Calculated properties

We ran LAK on r²SCAN geometries on an O atom (bonded to 2 In, 1 Ga and 1 Zn; to 2 In and 2 Ga without the defect; 2.44 Å from the defect) at an O vacancy holding two H (charge 0; as two H on metals; the missing O was bonded to 1 In and 2 Ga; nearest metals Ga at 2.0 Å, Ga at 2.0 Å, In at 2.4 Å, Zn at 2.9 Å and Zn at 3.0 Å) in InGaZnO₄ (amorphous) (remark: such values missed their lab check; a learned potential made the glass) and found that its ¹⁷O quadrupole coupling C_Q (eQV_zz/h) is 4.23 MHz. When an O atom (bonded to 4 In; to 3 In without the defect; 3.54 Å from the defect) at an O vacancy holding one H (charge -1; as H on metal; the missing O was bonded to 3 In and 1 Ga; nearest metals Ga at 1.3 Å, In at 1.7 Å, In at 2.6 Å, In at 2.6 Å and In at 3.7 Å) in indium gallium oxide (amorphous, 3 In per 1 Ga) is calculated with r²SCAN (remark: such values missed their lab check; a learned potential made the glass; metals trap two of the electrons, and in HSE06 such forms are almost never as stable as charge +1), the ¹⁷O quadrupole coupling C_Q (eQV_zz/h) is -2.54 MHz and the quadrupolar asymmetry parameter ηQ is 0.55. When an O atom (bonded to 3 In; 3.98 Å from the defect) at an O vacancy (charge 0; the missing O was bonded to 3 In and 1 Ga; nearest metals Ga at 1.8 Å, In at 2.0 Å, In at 2.4 Å, In at 2.5 Å and Ga at 3.5 Å) in amorphous In-Ga-Zn-O (In:Ga:Zn = 2:1:2) is calculated with r²SCAN (remark: such values missed their lab check; a learned potential made the glass), the ¹⁷O quadrupole coupling C_Q (eQV_zz/h) is 6.11 MHz and the quadrupolar asymmetry parameter ηQ is 0.19. We ran r²SCAN on an O atom (bonded to 3 In and 1 Ga at 2.05 to 2.19 Å) in amorphous In-Ga-Zn-O (In:Ga:Zn = 10:1:1) (undefected host, quenched structure no. 3) (remark: such values missed their lab check; a learned potential made the glass) and found that its ¹⁷O quadrupole coupling C_Q (eQV_zz/h) is -1.19 MHz and its quadrupolar asymmetry parameter ηQ is 0.84. We ran r²SCAN on an O atom (bonded to 4 In at 2.08 to 2.39 Å) in amorphous In2O3 (defect-free, quenched sample 1) (remark: such values missed their lab check; a learned potential made the glass) and found that its ¹⁷O quadrupole coupling C_Q (eQV_zz/h) is 2.00 MHz and its quadrupolar asymmetry parameter ηQ is 0.26. When an O atom (bonded to 3 Ga; 3.87 Å from the defect) at interstitial H (charge -1; as a hydroxyl; nearest metals Ga at 2.3 Å, Zn at 2.5 Å, Ga at 2.6 Å, In at 2.8 Å and In at 2.8 Å) in amorphous In-Ga-Zn-O (In:Ga:Zn = 3:2:1) is calculated with r²SCAN (remark: such values missed their lab check; a learned potential made the glass; metals trap two of the electrons, and in HSE06 such forms are almost never as stable as charge +1; includes a lasting rearrangement of the glass), the ¹⁷O quadrupole coupling C_Q (eQV_zz/h) is 4.64 MHz and the quadrupolar asymmetry parameter ηQ is 0.46. We ran r²SCAN on an O atom (bonded to 1 In and 2 Ga at 1.82 to 2.08 Å) in amorphous In-Ga-Zn-O (In:Ga:Zn = 1:4:1) (undefected host, quenched structure no. 1) (remark: such values missed their lab check; a learned potential made the glass) and found that its ¹⁷O quadrupole coupling C_Q (eQV_zz/h) is 5.30 MHz and its quadrupolar asymmetry parameter ηQ is 0.19. When an O atom (bonded to 3 Ga; 2.56 Å from the defect) at an O vacancy (charge 0; the missing O was bonded to 1 In and 2 Ga; nearest metals Ga at 1.5 Å, Ga at 1.6 Å, In at 2.3 Å, Zn at 3.1 Å and Ga at 3.4 Å) in amorphous In-Ga-Zn-O (In:Ga:Zn = 1:1:2) is calculated with LAK on r²SCAN geometries (remark: such values missed their lab check; a learned potential made the glass), the ¹⁷O quadrupole coupling C_Q (eQV_zz/h) is 5.69 MHz. When an O atom (bonded to 2 In and 2 Zn at 1.96 to 2.25 Å) in indium zinc oxide (amorphous, 1 In per 1 Zn) (undefected host, quenched structure no. 3) is calculated with r²SCAN (remark: such values missed their lab check; a learned potential made the glass), the ¹⁷O quadrupole coupling C_Q (eQV_zz/h) is 3.79 MHz and the quadrupolar asymmetry parameter ηQ is 0.75. When an O atom (bonded to 3 In; 3.45 Å from the defect) at an O vacancy (charge 0; the missing O was bonded to 2 In, 1 Ga and 1 Zn; nearest metals In at 1.7 Å, Zn at 1.9 Å, In at 2.5 Å, Ga at 2.6 Å and Zn at 3.5 Å) in amorphous In-Ga-Zn-O (In:Ga:Zn = 4:2:3) is calculated with LAK on r²SCAN geometries (remark: such values missed their lab check; a learned potential made the glass; it may ionize in a larger cell), the ¹⁷O quadrupole coupling C_Q (eQV_zz/h) is 4.66 MHz. We ran HSE06 on r²SCAN geometries on an O atom (bonded to 2 Ga and 1 Zn; 3.03 Å from the defect) at interstitial H (charge +1; as a hydroxyl; nearest metals Ga at 2.5 Å, In at 2.6 Å, Zn at 2.7 Å, Ga at 2.9 Å and Ga at 3.3 Å) in amorphous In-Ga-Zn oxide (In:Ga:Zn = 1:3:2) (remark: such values missed their lab check; a learned potential made the glass) and found that its ¹⁷O quadrupole coupling C_Q (eQV_zz/h) is 4.72 MHz. When an O atom (bonded to 4 In; 2.66 Å from the defect) at an O vacancy holding one H (charge +1; as H on metal; the missing O was bonded to 4 In; nearest metals In at 2.0 Å, In at 2.1 Å, In at 2.2 Å, In at 2.8 Å and In at 3.7 Å) in amorphous In-Ga-Zn-O (In:Ga:Zn = 4:1:1) is calculated with HSE06 on r²SCAN geometries (remark: such values missed their lab check; a learned potential made the glass), the ¹⁷O quadrupole coupling C_Q (eQV_zz/h) is -3.23 MHz.